We ran LDA (VWN) on Si₂Te₃ [P3̄1m, no. 162] and found that its density of states within about 0.2 eV of the Fermi energy is 0.372 states/eV per atom.
When Sn₆Ni₄Y (001) [I4̄2m, no. 121] (13.9 Å film) is calculated with r²SCAN, the density of states within about 0.2 eV of the Fermi energy is 0.492 states/eV per atom.
When Al₃Co₃VNb₂Li₃ [Cc, no. 9] is calculated with HSE06, the cell volume per atom is 12.7 Å3/atom.
We ran r²SCAN on a neutral Co vacancy in Ti5Mn4Co [P4/mmm] (40-atom cell) (remark: doubtful) and found that its mean outward relaxation of the nearest neighbours around the defect is -0.053 Å and its maximum atomic displacement in the host lattice is 0.053 Å.
When a neutral Bi vacancy (V_{Bi}) (11-fold site) in Bi₂Ba₄O [P2₁/m, no. 11] (28-atom cell, from the pure elements) is calculated with r²SCAN+D3(BJ), the ΔEf is 3.67 eV.
When W substituting for Si (W_{Si}) in Mg₂SiO₄ [Cmc2₁, no. 36] (1 in 10) is calculated with r²SCAN (remark: doubtful: the run may have ended in a false, metastable or unconverged electronic or spin state), the total spin magnetic moment of the cell is 2 μB.
When ZnCoFe (110) [I4mm, no. 107] (10.1 Å film) is calculated with HISS, the density of states within about 0.2 eV of the Fermi energy is 0.221 states/eV per atom and the DOS spin polarization near EF is 17.83 %.
When CuSe₂ (0001) [P6₃/mmc, no. 194] (9.7 Å film) is calculated with r²SCAN+rVV10, the density of states within about 0.2 eV of the Fermi energy is 0.889 states/eV per atom.
When In substituting for Sn (In_{Sn}) in full-Heusler SnNi₂Nb (1 in 8) is calculated with LDA, the density of states within about 0.4 eV of the Fermi energy is 0.682 states/eV per atom.
We ran BEEF-vdW on PdTa₅ [Cmmm, no. 65] and found that its density of states within about 0.2 eV of the Fermi energy is 0.887 states/eV per atom.
When Au₂Ni₄Si₇ (001) [C2/m, no. 12] (22.4 Å film) is calculated with HSE06 (remark: doubtful: it includes the strain energy of another functional's geometry), the surface energy per unit area is 1.96 J m-2.
We ran MACE-MPA-0 (machine-learned potential) on CuPt₅Mg₄ [P4/mmm, no. 123] and found that its lowest q = 0 optical phonon frequency ν_opt (minus sign if imaginary) is 44.38 1/cm.